First-principles data

| compound | case | functional | result |
|---|---|---|---|
| L12 Ni₃Sn | tantalum-for-tin substitution, substituted fraction x = 1/8 | HSE | substitution energy -0.87 eV |
| Pb₃SnSe₄ | thin film exposing the (110) face, around 12 Å thick, {100} surface in the parent cubic setting | GGA-PBEsol | ionization potential 4.25 eV |